DFT results

monoclinic Al7ScN8 (space group Cm, monoclinic), Mn_Sc, alloy with ordered site occupancies by r2SCAN -> d_min(Mn–N), q = +2 1.81 Å, displacement of Mn from the lattice site in charge state +2 0.03 Å, d_min(Mn–N), q = -1 2.04 Å, displacement of Mn from the lattice site in charge state -1 0.07 Å
orthorhombic tantalum(V) nitride (space group Cmcm, orthorhombic), Mn_Ta, 8f site, 6-fold N coordination, ⟨d⟩ = 2.09 Å by DD-RSH-CAM -> d_min(Mn–N), q = -2 1.97 Å, displacement of Mn from the lattice site in charge state -2 0.15 Å
monoclinic Al7InN8 (space group Cm, monoclinic), Mn_In, alloy with ordered site occupancies by HSE06 -> d_min(Mn–N), q = +2 1.79 Å, displacement of Mn from the lattice site in charge state +2 0.03 Å, d_min(Mn–N), q = +1 1.86 Å, displacement of Mn from the lattice site in charge state +1 0.04 Å, d_min(Mn–N), q = 0 1.92 Å, displacement of Mn from the lattice site in charge state 0 0.03 Å